HSE06 on r2SCAN geometries predicts that an O atom (bonded to 2 In and 2 Ga; 3.70 Å from the defect) at an O vacancy holding one H (charge +1; as H on metal; the missing O was bonded to 3 In and 1 Zn; nearest metals In at 2.1 Å, In at 2.3 Å, Zn at 2.3 Å, In at 2.4 Å and Zn at 3.2 Å) in a-In–Ga–Zn–O with cation ratio In:Ga:Zn = 4:2:3 (remark: such values missed their lab check; a learned potential made the glass) has a quadrupole coupling C_Q of ¹⁷O of 3.39 MHz.
HSE06 on r2SCAN geometries predicts that an O atom (bonded to 1 In, 1 Ga and 2 Zn; 3.56 Å from the defect) at an O vacancy (charge 0; the missing O was bonded to 1 In, 1 Ga and 2 Zn; nearest metals Ga at 1.8 Å, In at 2.3 Å, Zn at 2.5 Å, Zn at 2.5 Å and Zn at 3.2 Å) in InGaZnO₄ with an amorphous structure (remark: such values missed their lab check; a learned potential made the glass) has a quadrupole coupling C_Q of ¹⁷O of -2.35 MHz.
r2SCAN with semicore states gives an O atom (bonded to 3 In and 1 Zn at 2.08 to 2.25 Å) in amorphous In-Zn oxide (In:Zn = 1:1) (defect-free, quenched sample 2) (remark: such values missed their lab check; a learned potential made the glass) a quadrupole coupling C_Q of ¹⁷O of -2.87 MHz.
HSE06 on r2SCAN geometries gives an O atom (bonded to 1 In and 3 Zn; 3.10 Å from the defect) at an O vacancy holding one H (charge +1; as H on metal; the missing O was bonded to 2 Ga and 1 Zn; nearest metals Ga at 1.9 Å, Zn at 1.9 Å, Ga at 2.4 Å, Ga at 3.7 Å and Zn at 3.9 Å) in a-In–Ga–Zn–O with cation ratio In:Ga:Zn = 1:3:2 (remark: such values missed their lab check; a learned potential made the glass) a quadrupole coupling C_Q of ¹⁷O of -2.81 MHz.
HSE06 on r2SCAN geometries predicts that an O atom (bonded to 3 In; to 4 In without the defect; 3.58 Å from the defect) at an O vacancy holding one H (charge -1; as H on metal; the missing O was bonded to 3 In; nearest metals In at 1.8 Å, In at 1.9 Å, In at 2.2 Å, In at 3.5 Å and In at 3.5 Å) in amorphous In2O3 (remark: such values missed their lab check; a learned potential made the glass; it may ionize in a larger cell; metals trap two of the electrons, and in HSE06 such forms are almost never as stable as charge +1) has a quadrupole coupling C_Q of ¹⁷O of 3.78 MHz.
r2SCAN with semicore states gives an O atom (bonded to 2 In and 1 Ga at 1.84 to 2.17 Å) in a-In–Ga–Zn–O with cation ratio In:Ga:Zn = 3:1:1 (defect-free, melt-quenched sample 4) (remark: such values missed their lab check; a learned potential made the glass; the sign means little, as η is near 1) a quadrupole coupling C_Q of ¹⁷O of -2.65 MHz.
LAK on r2SCAN geometries predicts that an O atom (bonded to 3 In and 1 Ga; 3.81 Å from the defect) at interstitial H (charge -1; as H on metal; nearest metals Zn at 1.7 Å, In at 1.9 Å, Zn at 2.7 Å, Ga at 2.9 Å and Zn at 3.4 Å) in a-In–Ga–Zn–O with cation ratio In:Ga:Zn = 1:1:2 (remark: such values missed their lab check; a learned potential made the glass; usually not the lowest form at this charge; includes a lasting rearrangement of the glass; the sign means little, as η is near 1) has a quadrupole coupling C_Q of ¹⁷O of -1.47 MHz.
DFT (r2SCAN) predicts that an O atom (bonded to 3 Ga at 1.86 to 1.90 Å) in a-In–Ga–Zn–O with cation ratio In:Ga:Zn = 1:4:1 (defect-free, melt-quenched sample 1) (remark: such values missed their lab check; a learned potential made the glass) has a quadrupole coupling C_Q of ¹⁷O of 5.24 MHz and a field-gradient asymmetry η of 0.14.
DFT (r2SCAN) predicts that an O atom (bonded to 3 Ga; 2.74 Å from the defect) at interstitial H (charge +1; as a hydroxyl; nearest metals Ga at 2.4 Å, Ga at 2.6 Å, Ga at 2.6 Å, Ga at 3.1 Å and Ga at 3.4 Å) in amorphous Ga2O3 (remark: such values missed their lab check; a learned potential made the glass; includes a lasting rearrangement of the glass) has a quadrupole coupling C_Q of ¹⁷O of 4.84 MHz and a field-gradient asymmetry η of 0.82.
HSE06 on r2SCAN geometries predicts that an O atom (bonded to 3 Ga; 2.90 Å from the defect) at an O vacancy (charge +2; the missing O was bonded to 2 In and 1 Ga; nearest metals In at 2.0 Å, In at 2.4 Å, Ga at 2.6 Å, Ga at 3.0 Å and Ga at 3.4 Å) in a-In–Ga–Zn–O with cation ratio In:Ga:Zn = 3:2:1 (remark: such values missed their lab check; a learned potential made the glass) has a quadrupole coupling C_Q of ¹⁷O of 4.57 MHz.
DFT (r2SCAN) gives an O atom (bonded to 2 In and 1 Ga; 3.51 Å from the defect) at interstitial H (charge -1; as a hydroxyl; nearest metals Zn at 2.4 Å, Ga at 2.5 Å, Zn at 2.6 Å, In at 2.8 Å and In at 3.0 Å) in a-In–Ga–Zn–O with cation ratio In:Ga:Zn = 5:1:6 (remark: such values missed their lab check; a learned potential made the glass; it may ionize in a larger cell; metals trap two of the electrons, and in HSE06 such forms are almost never as stable as charge +1) a quadrupole coupling C_Q of ¹⁷O of 4.67 MHz and a field-gradient asymmetry η of 0.55.
LAK on r2SCAN geometries gives an O atom (bonded to 1 In and 2 Ga; 3.67 Å from the defect) at interstitial H (charge -1; as a hydroxyl; nearest metals Ga at 2.3 Å, In at 2.5 Å, In at 2.8 Å, In at 3.1 Å and In at 3.4 Å) in amorphous In-Ga oxide (In:Ga = 1:1) (remark: such values missed their lab check; a learned potential made the glass; metals trap two of the electrons, and in HSE06 such forms are almost never as stable as charge +1; includes a lasting rearrangement of the glass) a quadrupole coupling C_Q of ¹⁷O of 5.92 MHz.
HSE06 on r2SCAN geometries predicts that an O atom (bonded to 2 In, 1 Ga and 1 Zn at 2.04 to 2.25 Å) in a-In–Ga–Zn–O with cation ratio In:Ga:Zn = 3:1:2 (defect-free, melt-quenched sample 7) (remark: such values missed their lab check; a learned potential made the glass) has a quadrupole coupling C_Q of ¹⁷O of 4.42 MHz.
LAK on r2SCAN geometries predicts that an O atom (bonded to 2 In and 2 Ga; to 1 In and 2 Ga without the defect; 3.51 Å from the defect) at an O vacancy holding one H (charge +1; as H on metal; the missing O was bonded to 1 In and 2 Ga; nearest metals Ga at 1.8 Å, Ga at 2.2 Å, In at 2.3 Å, In at 3.2 Å and Ga at 3.2 Å) in In-Ga-O in the amorphous phase (In:Ga at. ratio 3:1) (remark: such values missed their lab check; a learned potential made the glass) has a quadrupole coupling C_Q of ¹⁷O of -2.61 MHz.
HSE06 on r2SCAN geometries gives an O atom (bonded to 2 In and 1 Zn at 1.93 to 2.24 Å) in amorphous In-Zn oxide (In:Zn = 2:1) (defect-free, quenched sample 2) (remark: such values missed their lab check; a learned potential made the glass) a quadrupole coupling C_Q of ¹⁷O of 5.58 MHz.
HSE06 on r2SCAN geometries gives an O atom (of a hydroxyl; neighbours Ga at 1.92 Å (which has 5 O), Ga at 2.04 Å (5 O); H at 0.973 Å; 0.97 Å from the defect) at interstitial H (charge +1; as a hydroxyl; nearest metals Ga at 2.4 Å, Ga at 2.4 Å, Ga at 2.7 Å, Ga at 2.8 Å and Ga at 3.0 Å) in In-Ga-O in the amorphous phase (In:Ga at. ratio 1:2) (remark: such values missed their lab check; a learned potential made the glass; includes a lasting rearrangement of the glass) a quadrupole coupling C_Q of ¹⁷O of -6.10 MHz and a field-gradient asymmetry η of 0.63.
DFT (r2SCAN) predicts that an O atom (bonded to 2 Ga and 2 Zn; to 2 Ga and 1 Zn without the defect; 2.70 Å from the defect) at interstitial H (charge -1; as H on metal; nearest metals Zn at 1.6 Å, Zn at 1.8 Å, Ga at 2.8 Å, Ga at 2.9 Å and Ga at 3.1 Å) in Ga-Zn-O in the amorphous phase (Ga:Zn at. ratio 1:2) (remark: such values missed their lab check; a learned potential made the glass; usually not the lowest form at this charge) has a quadrupole coupling C_Q of ¹⁷O of 4.09 MHz and a field-gradient asymmetry η of 0.37.
HSE06 on r2SCAN geometries gives an O atom (bonded to 1 In and 2 Ga; 3.99 Å from the defect) at interstitial H (charge -1; as a hydroxyl; nearest metals Ga at 2.3 Å, In at 2.5 Å, Ga at 2.6 Å, In at 2.8 Å and Ga at 2.9 Å) in a-In–Ga–Zn–O with cation ratio In:Ga:Zn = 1:2:1 (remark: such values missed their lab check; a learned potential made the glass; it may ionize in a larger cell; metals trap two of the electrons, and in HSE06 such forms are almost never as stable as charge +1; includes a lasting rearrangement of the glass) a quadrupole coupling C_Q of ¹⁷O of 4.36 MHz.
HSE06 on r2SCAN geometries predicts that an O atom (bonded to 1 In and 2 Ga at 1.86 to 2.07 Å) in a-In–Ga–Zn–O with cation ratio In:Ga:Zn = 2:2:1 (defect-free, melt-quenched sample 4) (remark: such values missed their lab check; a learned potential made the glass) has a quadrupole coupling C_Q of ¹⁷O of 3.94 MHz.
DFT (r2SCAN) predicts that an O atom (bonded to 4 In; 2.66 Å from the defect) at interstitial H (charge -1; as H on metal; nearest metals In at 1.9 Å, In at 1.9 Å, In at 2.4 Å, Zn at 2.7 Å and In at 3.0 Å) in a-In–Ga–Zn–O with cation ratio In:Ga:Zn = 10:1:1 (remark: such values missed their lab check; a learned potential made the glass; usually not the lowest form at this charge) has a quadrupole coupling C_Q of ¹⁷O of -2.22 MHz and a field-gradient asymmetry η of 0.25.
DFT (r2SCAN) gives an O atom (bonded to 3 Zn at 1.93 to 1.97 Å) in a-In–Ga–Zn–O with cation ratio In:Ga:Zn = 2:1:2 (defect-free, melt-quenched sample 4) (remark: such values missed their lab check; a learned potential made the glass) a quadrupole coupling C_Q of ¹⁷O of 3.79 MHz and a field-gradient asymmetry η of 0.52.
LAK on r2SCAN geometries gives an O atom (bonded to 2 Ga and 1 Zn; 3.12 Å from the defect) at interstitial H (charge +1; as a hydroxyl; nearest metals Zn at 2.4 Å, Ga at 2.6 Å, Ga at 2.6 Å, Zn at 2.8 Å and Zn at 2.8 Å) in Ga-Zn-O in the amorphous phase (Ga:Zn at. ratio 5:1) (remark: such values missed their lab check; a learned potential made the glass) a quadrupole coupling C_Q of ¹⁷O of 5.49 MHz.